First-principles data

PBEsol gives Cr2Sc2Sr3As2O5 [I4/mmm] a calculated density of 5.126 g cm⁻³, a mean nearest-neighbour (NN) spacing of 2.280 Å, a unit-cell parameter a of 4.054 Å, a c-axis lattice parameter of 27.07 Å and an average first-shell bond length around the Sr site of 2.790 Å.
PBEsol predicts that Cu2BaO4 [I4_1/a] has a V/N of 13.3 Å³/atom.
GLLB-SC predicts that Cd6S5Te [R3] has a hole effective mass mh* harmonically averaged over directions of 0.399 mₑ.
N12 predicts that ZnPtVLi [F-43m] has a V/N of 13.2 Å³/atom.
PET-OMAD-S+D3(BJ) (machine-learned potential) gives C6H16Al2Cl4N2 [P-1] (at 1 GPa) a lowest optical-branch frequency at the BZ center (negative for an imaginary mode) of 61.67 cm⁻¹.
WC gives Pb2HfSnO6 [Fm-3m] a calculated VBM–CBM gap of 2.52 eV.
rev-vdW-DF2 gives NbZrSe4 [P2/m] (+1.5% uniaxial deformation along [001]) a DOS within ~0.2 eV of EF of 0.447 states/eV per atom, an energy relative to the unstrained structure of 1.632 meV per atom and a uniaxial stress (tension positive) of 1.628 GPa.
vdW-DF-cx gives Ga5InTe3Se3 [Cm] (biaxially strained by +1% in the (001) plane) a hole effective mass mh* harmonically averaged over directions of 0.414 mₑ.
PBEsol gives Pd2Ni2Fe7Re3 [P4mm] a V/N of 12.2 Å³/atom.
r2SCAN+rVV10 predicts that Pt8Co2MnFe [P-31m] has a DOS within ~0.4 eV of EF of 0.845 states/eV per atom, a spin polarization near the Fermi level of -32.00 % and a highest spin moment of any atom of 3.877 μB.
HSE06 predicts that HfTi5Sn2O [Cm] (remark: doubtful: it includes the strain energy of another functional's geometry) has a formation energy from the elements of -0.87 eV atom⁻¹.
r2SCAN0 gives Mg3Zn3S4Se2 [P3m1] a calculated minimum direct band gap of 4.200 eV.
rev-vdW-DF2 predicts that H2MgF4 [C2/m] has an average Mg-site bond length (2 nearest neighbors) of 2.057 Å.
WC predicts that Pd4CrW [P4/mmm] (lattice fixed to that of WMoPd4) has a calculated VBM–CBM gap of 0.00 eV.
HSEsol gives GaAl4BSb6 [P3m1] (remark: doubtful: the gap is so narrow that the bands may be inverted) an average electron effective mass of 0.08 mₑ.
v2-sregTM predicts that ordered CaPdSn1.5Ge0.5 [Cm] has a DOS within ~0.2 eV of EF of 0.363 states/eV per atom.
MACE-MPA-0 (machine-learned potential) predicts that Mn2GeSe4 [I-42m] has a lowest optical-branch frequency at the BZ center (negative for an imaginary mode) of 52.88 cm⁻¹.
PET-MAD-S 1.6 (machine-learned potential) predicts that GaS [Fm-3m] has a G_Hill of 37.09 GPa, a VRH Young's modulus of 96.16 GPa, an elastic constant C11 of 128.8 GPa, an elastic constant C12 of 53.70 GPa, an elastic constant C44 of 36.80 GPa and a Hill-averaged Poisson ratio of 0.296.
SevenNet-l3i5 (machine-learned potential) gives Zr2Al2BaO8 [P-3] a V/N of 18.4 Å³/atom.
LDA gives Heusler AlCu2Ti a DOS within ~0.2 eV of EF of 0.417 states/eV per atom, an average vF of 4.975 10⁵ m/s, a G_Hill of 67.67 GPa, a VRH Young's modulus of 178.4 GPa, an elastic constant C11 of 204.1 GPa and an elastic constant C12 of 143.8 GPa.
MACE-MPA-0 (machine-learned potential) predicts that LiAs3O8 [C2/m] has a formation energy from the elements of -1.39 eV atom⁻¹.
GAM predicts that Cd2HgS3 [Imm2] has a bulk modulus B0 of 46 GPa.
optPBE-vdW gives TlNa2PTe4 [I-42m] a V/N of 35.6 Å³/atom.
HSE06+D3(BJ) gives Ta6Te3S [Amm2] (at 6 GPa) a DOS within ~0.2 eV of EF of 0.481 states/eV per atom.